{"formula": "Ca3AlO", "sg": "Pm-3m", "case": "+1% uniaxial strain along [110], other dimensions held", "xc": "MACE-MPA-0 (machine-learned potential)", "lowest zone-center optical phonon frequency (negative if imaginary) [cm^-1]": 124.4}
{"formula": "Na2CsNbO4", "sg": "I-42m, no. 121", "case": "(001)-plane biaxial strain: -2%", "xc": "vdW-DF3-opt2", "lowest zone-center optical phonon frequency (negative if imaginary) [cm^-1]": 91.58}
{"formula": "r-BN", "sg": "R3m, no. 160", "case": "(0001)-plane biaxial strain: +2%", "xc": "GFN1-xTB (tight binding)", "lowest zone-center optical phonon frequency (negative if imaginary) [cm^-1]": 652.4}
{"formula": "La3Y3Zn3Mg2Al", "sg": "Imm2, no. 44", "xc": "DFT (PBEsol)", "lowest zone-center optical phonon frequency (negative if imaginary) [cm^-1]": 42.86}
{"formula": "Cs2TeF4Cl2", "sg": "I4/mmm, no. 139", "xc": "optB88-vdW", "lowest zone-center optical phonon frequency (negative if imaginary) [cm^-1]": -67.54}
{"formula": "HfMn2S6", "sg": "P-3m1, no. 164", "xc": "rVV10", "lowest zone-center optical phonon frequency (negative if imaginary) [cm^-1]": 24.81}
{"formula": "TiAgZnAl", "sg": "Pmmm, no. 47", "xc": "DFT (PBEsol)", "lowest zone-center optical phonon frequency (negative if imaginary) [cm^-1]": 108.5}
{"formula": "Na2MnSnI6", "sg": "R3, no. 146", "xc": "DFT (r2SCAN)", "lowest zone-center optical phonon frequency (negative if imaginary) [cm^-1]": 39.04}
{"formula": "W2RuNi", "sg": "Pmm2, no. 25", "xc": "DFT (PBEsol)", "lowest zone-center optical phonon frequency (negative if imaginary) [cm^-1]": 82.57}
{"formula": "NaAuTe", "sg": "F-43m, no. 216", "xc": "PET-MAD-S 1.6 (machine-learned potential)", "lowest zone-center optical phonon frequency (negative if imaginary) [cm^-1]": -25.81}
{"formula": "In2B4As3Bi3", "sg": "P3m1", "case": "on the lattice of In2B4As3Sb3", "xc": "DFT (PBEsol)", "lowest zone-center optical phonon frequency (negative if imaginary) [cm^-1]": 18.03}
{"formula": "LuTeCl", "sg": "P4/nmm, no. 129", "case": "with the lattice vectors of CeTeCl", "xc": "DFT (PBEsol)", "lowest zone-center optical phonon frequency (negative if imaginary) [cm^-1]": 40.47}
{"formula": "SnSi2Ge3", "sg": "P3m1, no. 156", "xc": "PET-OMAD-S (machine-learned potential)", "lowest zone-center optical phonon frequency (negative if imaginary) [cm^-1]": 27.62}
{"formula": "Na6OSe2", "sg": "P-3m1", "xc": "SevenNet-l3i5+D3(BJ) (machine-learned potential)", "lowest zone-center optical phonon frequency (negative if imaginary) [cm^-1]": -39.86}
{"formula": "In4AsBi3", "sg": "P-43m", "case": "on the lattice of Ga4AsBi3", "xc": "DFT (PBEsol)", "lowest zone-center optical phonon frequency (negative if imaginary) [cm^-1]": -42.66}
{"formula": "Al3PAsSb", "sg": "Cm", "case": "+6.75% shear strain between [010] and [001]", "xc": "PET-OMat-S+D3(BJ) (machine-learned potential)", "lowest zone-center optical phonon frequency (negative if imaginary) [cm^-1]": 43.24}
{"formula": "La2AsTe", "sg": "R-3m, no. 166", "xc": "hybrid DFT (HSE06)", "lowest zone-center optical phonon frequency (negative if imaginary) [cm^-1]": 99.03}
{"formula": "Co4CuAgAl2", "sg": "Cmmm, no. 65", "case": "(001)-plane biaxial strain: +3%", "xc": "DFT (PBEsol)", "lowest zone-center optical phonon frequency (negative if imaginary) [cm^-1]": -40.14}
{"formula": "L12 TiPd3", "case": "ε_biax = +2% in the (001) plane, all other strains zero", "xc": "WC", "lowest zone-center optical phonon frequency (negative if imaginary) [cm^-1]": 122.0}
{"formula": "In2Ga2N3Sb", "sg": "R3m, no. 160", "case": "external pressure of 8 GPa", "xc": "DFT (PBEsol)", "lowest zone-center optical phonon frequency (negative if imaginary) [cm^-1]": 26.35}
{"formula": "CrB-type YGe", "sg": "Cmcm", "xc": "DFT (r2SCAN)", "lowest zone-center optical phonon frequency (negative if imaginary) [cm^-1]": 109.0}
{"formula": "InAl5AsSb5", "sg": "P3m1", "case": "+3% biaxial strain in the (11-20) plane", "xc": "DFT (r2SCAN)", "lowest zone-center optical phonon frequency (negative if imaginary) [cm^-1]": 32.51}
{"formula": "Co2RhAl", "sg": "P4/mmm, no. 123", "xc": "DFT (PBEsol)", "lowest zone-center optical phonon frequency (negative if imaginary) [cm^-1]": 127.8}
{"formula": "ZrAuZn", "sg": "P6_3/mmc, no. 194", "xc": "DFT (PBEsol)", "lowest zone-center optical phonon frequency (negative if imaginary) [cm^-1]": 83.23, "ρph(300 K) in the ab plane [μΩ cm]": 45.77, "c-axis ρe-ph at room temperature [μΩ cm]": 11.72, "dimensionless electron–phonon coupling λel-ph": 0.495, "electron mean free path at room temperature [nm]": 5.213}